First-principles data

Q: What does r²SCAN+rVV10, harmonic give for La4O4Se3 in Amm2, No. 38?
A: The lowest cell-doubling phonon frequency (r2SCAN, negative if imaginary) is 25 cm-1, the highest optical phonon frequency at the Gamma point calculated with r2SCAN without LO/TO splitting is 477 cm-1, the frequency of the lowest-lying optic mode at the Brillouin-zone centre (r²SCAN, imaginary taken as negative) is 41 cm-1, the average phonon frequency ⟨ω⟩ calculated with r2SCAN is 215 cm-1, the phonon zero-point energy computed with the r2SCAN functional is 40.0 meV atom⁻¹ and the upper bound over lower bound of the lowest forbidden phonon frequency range (DFT-r2SCAN, 1 if there is none) is 1.21.